First-principles data

r²SCAN run on W3Co2Rh (space group P-1) finished: average distance from Rh to its 12 nearest neighbors = 2.686 Å
r²SCAN run on monoclinic Co8NiPtRh (space group Cm) finished: average distance from Rh to its 12 nearest neighbors = 2.553 Å, average distance from Ni to its 12 nearest neighbors = 2.519 Å